Computed values

1. aluminum nitride, O on the N site neighboring Mg on the Al site, charge +1, spin 1/2, about Cs symmetry, nucleus: N with 4 Al at 1.88 to 1.90 Å, 2.92 Å from the atom with the most spin: r2SCAN on HSE06 geometries CQ(¹⁴N) 0.36 MHz, spin-up minus spin-down electron count in the atom's Voronoi cell 0.058 electrons